Simulation summary

[r2SCAN] Sc6Ru5Fe in Immm, neutral Fe-on-Ru antisite (site 3 of 3), 24-atom cell: DOS within ~0.4 eV of EF = 0.619 states/eV per atom, degree of spin polarisation around EF = -23.75 %, net μ_spin per cell = 7.173 μB, largest atomic spin magnetic moment = 2.764 μB
[PBEsol] Ba₂WInO₆ in Fm3̄m, no. 225, neutral H at an interstitial site, 30-atom cell: DOS within ~0.4 eV of EF = 0.502 states/eV per atom